Compound & Space group & Theory & Remark & Hill shear modulus [GPa] & E_VRH [GPa] & Elastic stiffness coefficient c11 [GPa] & Elastic stiffness coefficient c12 [GPa] & Elastic stiffness coefficient c44 [GPa] \\
\hline
cubic Pb3HgVP4 & P-43m & PET-MAD-S 1.6 (machine-learned potential) & doubtful: the cell is unstable against strain in DFT & 3.78 & 11.06 & 61.41 & 42.80 & 1.85 \\